When (cyclopentadienyl)tris(dimethylamido)zirconium adsorbed on a full inhibitor layer of aniline (bound by aniline + OH* → C6H6N* + H2O; 4.2 per nm²), less one molecule per cell, on amorphous HfO₂ film surface with an areal OH density of 6.7/nm² (in-plane cell area 1.19 nm²) is calculated with transition-state theory on r²SCAN+rVV10 (remark: not checked against measurements; one patch of a glass that a learned potential made; with estimated vibrations), the log10 of the prefactor of molecular desorption in s⁻¹ (250 °C) is 19.0.